Simulation summary

adsorbed SiF on Ru(0001) was studied in r2SCAN+rVV10//rev-vdW-DF2 (remark: the same calculation in rev-vdW-DF2 missed its lab check), where its formation energy (against HF(g), SiH4(g) and H2(g)) equals -3.09 eV.